Calculated properties

When SrO (space group Pm-3m) is calculated with GGA-PBEsol, the theoretical band gap Eg is 2.72 eV. As measured, SrO (Fm-3m) has a band gap of 5.8 eV.
When NiAs-type MgTe (space group P63/mmc) (+1.5% biaxial strain in the (0001) plane) is calculated with HSE, the theoretical band gap Eg is 1.35 eV. Experimentally, unstrained MgTe (phase not stated) has a band gap of 3.5 eV (approximate value).
We ran DD-r2SCANH on Bi2O2Se (space group I4/mmm) and found that its theoretical band gap Eg is 1.24 eV.
When Ir1 Ta9 (space group C2/m, #12) (ε_[010] = +1%, uniaxial) is calculated with GGA-PBEsol, the theoretical band gap Eg is 0.00 eV.
We ran HSE on BaBi2S4 (space group Cmcm) (on the lattice of SrBi2S4) and found that its theoretical band gap Eg is 1.49 eV.
When O9 Si4 Sr1 (space group P-6c2, #188) is calculated with HSE, the theoretical band gap Eg is 6.29 eV.
We ran HSEsol on Fe3 Ni2 Pt1 (space group Pmma, #51) and found that its theoretical band gap Eg is 0.00 eV.
We ran TASK on Na2ZnSiSe4 (space group I-4) (at 4 GPa) and found that its theoretical band gap Eg is 4.04 eV.
When Bi1 Cs1 Li1 Tl1 (space group R3m, #160) is calculated with HSE, the theoretical band gap Eg is 0.67 eV.
We ran r²SCAN on Pd8 Rh1 (space group I4/mmm, #139) (ε_biax = +2.25% in the (001) plane, all other strains zero) and found that its theoretical band gap Eg is 0.00 eV.
We ran TASK on Br1 Cl2 Li2 Rb1 (space group Immm, #71) (+1.6% [010] uniaxial strain, lateral dimensions fixed) and found that its theoretical band gap Eg is 8.14 eV.
We ran r²SCAN on La2PO2 (space group I4/mmm) and found that its theoretical band gap Eg is 0.00 eV.
When Hf2Zr3N5 (space group I4/mmm) is calculated with GGA-PBEsol, the theoretical band gap Eg is 0.00 eV.
We ran PBE0 on Hf2 Mo1 O8 Zr1 (space group P-42m, #111) and found that its theoretical band gap Eg is 3.92 eV.
When ZnGa2SiO6 (space group P-6m2) (at 4 GPa) is calculated with PBEsol+D3(BJ), the theoretical band gap Eg is 0.00 eV.
When K2Pt4SeS5 (space group Cm) (on the lattice of Rb2Pt4SeS5) is calculated with GGA-PBEsol, the theoretical band gap Eg is 1.14 eV.
When ordered Si0.5Ge1.5N2O (space group P1, #1) (ε_biax = +4.5% in the (001) plane, all other strains zero) is calculated with evGW@r2SCAN, the theoretical band gap Eg is 5.26 eV.
We ran HSE on Pb5S3Se2 (space group Immm) and found that its theoretical band gap Eg is 0.68 eV.
We ran HISS on Cu1 Ir3 Mn4 Rh4 Si4 (space group P-43m, #215) and found that its theoretical band gap Eg is 0.00 eV.
We ran DFT-LDA on Pt1 Sn1 Te6 Zr1 (space group Cm, #8) (in the TiSnPtTe6 lattice) (remark: doubtful: the gap is so narrow that the bands may be crossed or inverted) and found that its theoretical band gap Eg is 0.02 eV.
When Ag3 F7 Fe1 (space group Cmmm, #65) (shear strain of +5.4% between the [100] and [001] directions) is calculated with AM05, the theoretical band gap Eg is 0.00 eV.
We ran PBEsol+SOC on Co2 Ni1 Rh1 (space group Pmm2, #25) (+1.5% equibiaxial strain in (001)) and found that its theoretical band gap Eg is 0.00 eV.
When LiAgB2S4 (space group I-4) is calculated with HSE12, the theoretical band gap Eg is 3.35 eV.
When F6 Ni1 Pt1 (space group R-3, #148) is calculated with vdW-DF-C09, the theoretical band gap Eg is 0.94 eV.
When Ca1 K2 Mn2 Te4 (space group Cm, #8) is calculated with HSE, the theoretical band gap Eg is 2.71 eV.
When Ga2 Li2 S6 Si1 (space group Cc, #9) is calculated with RS-DDH, the theoretical band gap Eg is 4.17 eV.
When Mg5 Se3 Te3 Zn1 (space group P3m1, #156) (ε_biax = +1.5% in the (11-20) plane, all other strains zero) is calculated with HSE, the theoretical band gap Eg is 2.37 eV.
We ran GLLB-SC on C2HgN2 (space group I-42d) and found that its theoretical band gap Eg is 7.43 eV.
When Mo4Te5S3 (space group Cm) (+3% shear strain between [001] and [010]) is calculated with r²SCAN, the theoretical band gap Eg is 0.74 eV.
When CuAl2O4 (copper aluminate) (space group Fd-3m, #227) (ε_[001] = -0.5%, uniaxial) is calculated with r²SCAN, the theoretical band gap Eg is 0.00 eV.
We ran r²SCAN on ordered MgHf0.5Zr0.5CoGa (space group P-4m2, #115) (in the Mg2HfZrRh2Ga2 lattice) and found that its theoretical band gap Eg is 0.00 eV.
We ran TPSS on ordered Hf0.5Zr0.25Ti0.25O2 (space group C2/m, #12) (+1.5% equibiaxial strain in (001)) and found that its theoretical band gap Eg is 2.62 eV.